Computed values

| formula | case | method | remark | result |
|---|---|---|---|---|
| dissociation of adsorbed AlCl2 into adsorbed AlCl and an adsorbed Cl atom on Al-terminated γ-TiAl(110) | - | optB88-vdW//rev-vdW-DF2 | this method puts whole depositions too far uphill | reaction energy (each species adsorbed separately) 0.24 eV |
| (2×1) Si(100) with Cl on every dimer atom, one each | etch step (*Si)2(*SiCl)SiCl + Cl(g) → (*Si)(*SiCl)SiCl2 + *Si• (Cl• breaking the Si-Si back bond), 1.18 nm² surface cell | r2SCAN+rVV10 | not checked against measurements; its electronic state is in doubt; other bonds change too; without the halogen atom's spin-orbit coupling | reaction energy (from the separated reactants to the product) -1.44 eV |